amorphous oxide with a metal composition of In:Ga:Zn = 1:1:2, Zn atom (bonded to 4 O at 1.90 to 2.05 Å), defect-free, quenched sample 3
functional: LAK on r2SCAN geometries
remark: such values missed their lab check; a learned potential made the glass
quadrupole coupling C_Q of ⁶⁷Zn: -18.8 MHz

low-density non-crystalline InGaZnO4 (mass density 5.24 g/cm³), Zn atom (bonded to 4 O; 3.84 Å from the defect) at an O vacancy (charge +2; the missing O was bonded to 2 In and 1 Ga; nearest metals In at 2.4 Å, Ga at 2.5 Å, In at 2.6 Å, Ga at 3.2 Å and In at 3.4 Å)
functional: LAK on r2SCAN geometries
remark: such values missed their lab check; a learned potential made the glass
quadrupole coupling C_Q of ⁶⁷Zn: 24.7 MHz

amorphous In-Ga-Zn oxide (In:Ga:Zn = 1:3:2), Zn atom (bonded to 4 O and 1 H; to 4 O without the defect; 1.76 Å from the defect) at interstitial H (charge -1; as H on metal; nearest metals Ga at 1.6 Å, Zn at 1.8 Å, Ga at 3.0 Å, Ga at 3.3 Å and Zn at 3.4 Å)
functional: HSE06 on r2SCAN geometries
remark: such values missed their lab check; a learned potential made the glass; usually not the lowest form at this charge
quadrupole coupling C_Q of ⁶⁷Zn: -20.5 MHz

amorphous In-Zn oxide (In:Zn = 1:3), Zn atom (bonded to 4 O; 3.54 Å from the defect) at interstitial H (charge +1; as a hydroxyl; nearest metals Zn at 2.5 Å, In at 2.6 Å, Zn at 2.6 Å, Zn at 2.6 Å and Zn at 2.6 Å)
functional: LAK on r2SCAN geometries
remark: such values missed their lab check; a learned potential made the glass
quadrupole coupling C_Q of ⁶⁷Zn: 17.7 MHz

amorphous oxide with a metal composition of In:Ga:Zn = 1:3:6, Zn atom (bonded to 5 O; 3.34 Å from the defect) at interstitial H (charge -1; as H on metal; nearest metals Zn at 1.6 Å, Zn at 1.7 Å, Ga at 2.3 Å, Zn at 2.8 Å and In at 3.1 Å)
functional: DFT (r2SCAN)
remark: such values missed their lab check; a learned potential made the glass; usually not the lowest form at this charge
quadrupole coupling C_Q of ⁶⁷Zn: -12.9 MHz
field-gradient asymmetry η: 0.80

a-InZnO (In:Zn = 1:1), Zn atom (bonded to 4 O; 3.64 Å from the defect) at an O vacancy (charge 0; the missing O was bonded to 2 In and 1 Zn; nearest metals Zn at 1.7 Å, In at 1.7 Å, In at 2.1 Å, In at 3.2 Å and In at 3.4 Å)
functional: HSE06 on r2SCAN geometries
remark: such values missed their lab check; a learned potential made the glass
quadrupole coupling C_Q of ⁶⁷Zn: -16.3 MHz

amorphous Ga-Zn oxide (Ga:Zn = 1:5), Zn atom (bonded to 4 O at 1.95 to 2.18 Å), defect-free, quenched sample 2
functional: HSE06 on r2SCAN geometries
remark: such values missed their lab check; a learned potential made the glass
quadrupole coupling C_Q of ⁶⁷Zn: 20.7 MHz

amorphous oxide with a metal composition of In:Ga:Zn = 2:1:1, Zn atom (bonded to 4 O at 1.89 to 2.07 Å) (the lower in coupling of 2 such), defect-free, quenched sample 7
functional: DFT (r2SCAN)
remark: such values missed their lab check; a learned potential made the glass
quadrupole coupling C_Q of ⁶⁷Zn: 23.1 MHz
field-gradient asymmetry η: 0.55